intermetallic Nb3Rh4Zn in Pmma, no. 51; DFT-r2SCAN; density of states at the Fermi energy 0.57 per eV per atom
Ti3Sb2 (titanium antimonide) in Pnma, no. 62; DFT-r2SCAN; density of states at the Fermi energy 0.53 per eV per atom
intermetallic NbNi15Al4 in P4/mmm, no. 123; DFT-r2SCAN; density of states at the Fermi energy 0.47 per eV per atom
Ti20Se19 (titanium selenide) in P1, no. 1; DFT-r2SCAN; density of states at the Fermi energy 0.30 per eV per atom
PuReB4 (plutonium rhenium boride) in Pbam, no. 55; DFT-r2SCAN; density of states at the Fermi energy 0.26 per eV per atom
Sc4PTe2S in P2/m, no. 10; DFT-r2SCAN; density of states at the Fermi energy 0.45 per eV per atom
intermetallic HfZrPt in P4/mmm, no. 123; DFT-r2SCAN; density of states at the Fermi energy 0.46 per eV per atom
intermetallic Sc4CuAu3 in R-3m, no. 166; DFT-r2SCAN; density of states at the Fermi energy 0.59 per eV per atom
LaRh2SnGe (lanthanum rhodium tin germanide) in P4/nmm, no. 129; DFT-r2SCAN; density of states at the Fermi energy 0.58 per eV per atom
Ti6Sn2ON in C2/m, no. 12; DFT-r2SCAN; density of states at the Fermi energy 0.66 per eV per atom
Zr2Rh5Si3 (zirconium rhodium silicide) in Cmc21, no. 36; DFT-r2SCAN; density of states at the Fermi energy 0.46 per eV per atom
intermetallic CaY4Pt5 in P4/mmm, no. 123; DFT-r2SCAN; density of states at the Fermi energy 0.48 per eV per atom
LaTiSb2 (lanthanum titanium antimonide) in P4/nmm, no. 129; r2SCAN+rVV10; density of states at the Fermi energy 0.30 per eV per atom
intermetallic Zr4MoZn3 in P4/mmm, no. 123; DFT-r2SCAN; density of states at the Fermi energy 0.61 per eV per atom
La4TcCl5 (lanthanum technetium chloride) in C2/m, no. 12; r2SCAN+rVV10; density of states at the Fermi energy 0.32 per eV per atom
UPt in Cmcm; DFT-r2SCAN; density of states at the Fermi energy 1.17 per eV per atom
NiPtZn in C2/m; DFT-r2SCAN; density of states at the Fermi energy 0.52 per eV per atom
LaY2Pt2AgIn3 in Amm2; DFT-r2SCAN; density of states at the Fermi energy 0.48 per eV per atom
MgPdPt3 in P21/m; DFT-r2SCAN; density of states at the Fermi energy 0.83 per eV per atom
intermetallic LaRh3Ga2 in P6/mmm, no. 191; DFT-r2SCAN; density of states at the Fermi energy 0.53 per eV per atom
intermetallic SrMg9Al2 in I41/amd, no. 141; DFT-r2SCAN; density of states at the Fermi energy 0.48 per eV per atom
LaTiAsO2 in Cmcm, no. 63; DFT-r2SCAN; density of states at the Fermi energy 0.012 per eV per atom
TiPt2Zn2 in Cmmm; DFT-r2SCAN; density of states at the Fermi energy 0.39 per eV per atom
intermetallic ScAgAuGa in F-43m, no. 216; DFT-r2SCAN; density of states at the Fermi energy 0.34 per eV per atom
EuRhSi3 (europium rhodium silicide) in I4mm, no. 107; DFT-r2SCAN; density of states at the Fermi energy 0.44 per eV per atom
intermetallic Ti2Zn in Cmcm, no. 63; DFT-r2SCAN; density of states at the Fermi energy 0.65 per eV per atom
Rh2HfSn in I4/mmm; DFT-r2SCAN; density of states at the Fermi energy 0.30 per eV per atom
intermetallic Eu2NiPdGa4 in Amm2, no. 38; DFT-r2SCAN; density of states at the Fermi energy 0.68 per eV per atom
Zr2GeSiTe2 in P-4m2; r2SCAN+rVV10; density of states at the Fermi energy 0.19 per eV per atom
ordered Hf1.5Zr1.5Sn in Pmmm, no. 47; DFT-r2SCAN; density of states at the Fermi energy 0.83 per eV per atom
Y3NiIn2Ga3 in P-62m; DFT-r2SCAN; density of states at the Fermi energy 0.38 per eV per atom
intermetallic LaPd4Zn6 in P-6m2, no. 187; DFT-r2SCAN; density of states at the Fermi energy 0.34 per eV per atom